First-principles data

Compound	Space group	Functional	Remark	Energy of mixing ΔE_mix (reference states: Ba2Ag2Se3 and Sr2Ag2Se3, both in space group C2/m) [meV per atom]
ordered Ba0.5Sr1.5Ag2Se3	No. 8	r2SCAN+D3(BJ)-ATM	doubtful: it includes the strain energy of another functional's geometry	-7.140